With HSE06, we obtain for a (11-20)-oriented surface of Cu4Al3 intermetallic [R3m, No. 160] (5.4 Å thick layer) a density of states within about 0.2 eV of the Fermi level of 0.323 states/eV per atom.

With vdW-DF3-opt2, we obtain for the (110) surface of MgPtAs [F-43m] (12.8 Å film) a density of states within about 0.2 eV of the Fermi level of 0.429 states/eV per atom.